According to PBEsol, GdAgGe (P6$_{3}$/mmc) (using the GdCuGe cell parameters) has a total magnetic moment per atom of 2.4 μ_B/atom.
According to r2SCAN, Co$_{5}$Pd$_{4}$ (I4/mmm) has a total magnetic moment per atom of 1.2 μ_B/atom.
According to MS-B86bl, Co5Pt4Ni (P3m1) has a total magnetic moment per atom of 1.1 μ_B/atom.
According to WC, Fe$_{3}$GaSn$_{2}$ (P6/mmm) (remark: not the ground state) has a total magnetic moment per atom of 0.8 μ_B/atom.
At the r2SCAN level, Sc$_{2}$MnPt$_{9}$ (I4/mmm) (I4/mmm ordering, 67% unlike pairs) (remark: not the ground state) shows a total magnetic moment per atom of 0.4 μ_B/atom.
According to r2SCAN, TaMnIr$_{2}$ (Pmmm) (remark: not the ground state) has a total magnetic moment per atom of 0.1 μ_B/atom.
At the PBEsol level, Mg$_{2}$Sc$_{2}$MnS$_{6}$ (C2/m) shows a total magnetic moment per atom of 0.5 μ_B/atom.
According to WC, W$_{2}$CoPt (Pmmm) has a total magnetic moment per atom of 0.1 μ_B/atom.
At the r2SCAN level, UNi$_{4}$In (F-43m) shows a total magnetic moment per atom of 0.3 μ_B/atom.
At the PBEsol level, Fe$_{2}$Se$_{3}$ (R-3) (FM spin arrangement) shows a total magnetic moment per atom of 0.4 μ_B/atom.
At the TASK level, B19 TiAu (Pmma) (-1.5% strain applied along the [010] axis) shows a total magnetic moment per atom of 0.8 μ_B/atom.
At the PBEsol level, HfFeCoIn (F-43m) (using the TiFeCoIn cell parameters) shows a total magnetic moment per atom of 0.0 μ_B/atom.